Computed values

r2SCAN meta-GGA gives TiNb4Mo5 in P4/mmm (remark: metallic, and in good metals electrons carry most of the heat) a ratio of bulk to shear moduli (K/G) of 3.78, a P-wave velocity V_P of 5.66 km s⁻¹, a speed of sound (transverse waves) of 2.50 km s⁻¹, a mean sound velocity v_m of 2.82 km s⁻¹, a T_Debye of 330 K and a minimum lattice thermal conductivity of 0.92 W/(m·K).